DFT results

Crystal  Space group  Method  Formation energy [eV/atom]
Tl4WTeO12  P321  r2SCAN+rVV10  -1.2